## Ca segregant at the N-terminated Cu(111)/TiN(111) coincidence interface, Cu replaced by a solute atom 0.7 Å from the interface, coverage one solute per 0.66 nm², 4 and 3 surface cells matched, relative rotation 30°, TiN strained -2.4% and -2.4%
DFT (r2SCAN) results
remark: not checked against measurements; an idealized interface, with no sites tried inside the TiN; may depend strongly on the coverage; the two sides sheared, so it depends on the coverage
solute segregation energy, referenced to a substitutional site in bulk Cu (negative values favour segregation): -1.96 eV

## subsurface interstitial H under the Ru(10-11) surface, the most weakly bound atom of an adsorbed layer of 15.1 H atoms/nm² (10 per cell), with the others left on the surface, most stable site 2.15 to 4.3 Å deep
rev-vdW-DF2 results
remark: this method missed its lab check on pure metals
E − E(H on surface): 0.78 eV

## amorphous In-Ga-Zn oxide (In:Ga:Zn = 5:1:6), O atom (neighbours Zn at 1.98 Å (which has 5 O), Zn at 2.03 Å (4 O), In at 2.18 Å (6 O), In at 2.25 Å (6 O)), defect-free, quenched sample 7, 1 eV broadening, energy scale calibrated to ZnO's measured peak
LAK with a full core hole on r2SCAN geometries results
remark: not checked against measurements; a learned potential made the glass
σ_peak (O K-edge absorption, 1st of 3 peaks): 1.15 Mb
maximum cross-section σ_max of O K-edge absorption peak 2 of 3: 0.82 Mb
O K-edge XANES peak cross-section (peak 3 of 3): 0.47 Mb

## Ru substituting for Si at the coincidence interface of tetragonal WSi2(110) with Si-terminated 3C-SiC(111), substituting on the most compressed Si site, one solute atom per 0.71 nm², matched at 4:9 surface cells, rotated by 0.2°, SiC strained by -1.7% and -2.5%
DFT (r2SCAN) results
remark: not checked against measurements; an idealized interface, with no sites tried inside the SiC
E_seg vs. substitutional solute in bulk WSi2 (E_seg < 0: segregation favored): -0.31 eV

## non-crystalline Ga-Zn oxide of metal composition Ga:Zn = 1:1, Ga atom (bonded to 5 O; 3.33 Å from the defect) at an O vacancy with one H 2.5 Å away (charge -1; as H on metal; the missing O was bonded to 1 Ga and 2 Zn; the metals nearest to the vacant site are Ga at 1.6 Å, Zn at 1.7 Å, Zn at 2.2 Å, Ga at 2.9 Å and Ga at 3.3 Å)
LAK on r2SCAN geometries results
remark: such values missed their lab check; a learned potential made the glass; metals trap two of the electrons
⁷¹Ga QCC (C_Q): -14.1 MHz

## one P atom on a suspended h-BN monolayer with a N-centred tetravacancy (the N and its three nearest neighbours removed)
HSE06-D3(BJ) on r2SCAN+rVV10 geometries results
remark: barely checked against measurements; bonds of the sheet break open
lowest-energy-site energy relative to adsorption on the pristine layer: -8.42 eV

## wurtzite aluminium nitride, Pd at the Al position, charge -2, spin 1/2, about Cs symmetry, nucleus: Al with 4 N at 1.82 to 1.92 Å, 3.09 Å from the atom with the most spin
PBEsol on HSE06 geometries results
remark: the isotropic part lacks core polarization
isotropic component of the aluminum-27 hyperfine interaction: -5.36 MHz
axial part b of the aluminum-27 hyperfine interaction (A∥ = A_iso + 2b): 0.39 MHz

## TS1 (Si(OH)F2-OSiH3 + H3PO4, Si–O cleavage, SiO2 cluster model, aq.), 1 further explicit water, etchant at 1 mol/L, associative path; at this point: Si-O forms
B3LYP-D4/C-PCM results
Si(central)–O(leaving) bond length: 1.607 Å
absolute value of the imaginary frequency: 151 cm⁻¹
forming Si–O bond distance: 2.290 Å
bond angle between the attacking and departing groups: 81 deg